When substitutional P on the Ru site at the Σ3 (112)[1-10] symmetric tilt grain boundary of CsCl-type RuAl (one solute per 0.87 nm² of boundary area) is calculated with RPBE (remark: not checked against measurements), the energy of the solute at its most stable segregation site minus that on a substitutional site in bulk RuAl is -1.00 eV.